Computed values

Crystal  Space group  Case  Method  Average volume per atom [A^3/atom]
monoclinic CdZnSi2O6  Cm, No. 8  under biaxial strain of -1.5% in the (010) plane  PET-OMat-S (machine-learned potential)  9.7